First-principles data

## reaction 7 Al(CH3CH(CH2)CH3)3(g) + RuF5(g) → RuAl2(s) + 5 Al(CH3CH(CH2)CH3)2F(g) + 11 CH3C(CH2)CH3(g) + 11/2 H2(g)
RPBE//rev-vdW-DF2 results
remark: this method missed its lab check, putting depositions too far uphill
ΔE_elec of reaction: -8.14 eV
Δ_rG at 200 °C, p_i = 1 bar for every gas: -19.38 eV
Δ_rG at 300 °C, p_i = 1 bar for every gas: -21.40 eV
Δ_rG at 400 °C, p_i = 1 bar for every gas: -23.42 eV

## aqueous conversion of [Co(C2HO4)(H2O)5]²⁺ (octahedral, singlet, ligand bound by 1 carboxyl O, protonated at carboxyl O) to [Co(C2H2O4)(OH)(H2O)3]²⁺ (octahedral, quintet, ligand bound by 2 carboxyl O, protonated at carboxyl O ×2), balanced by liquid water; ligand, in any protonation state: oxalate
PBE0-D3(BJ)/SMD//B3LYP-D4 with no outer waters results
remark: not checked against measurements
ΔG°(25 °C): 16.7 kJ mol⁻¹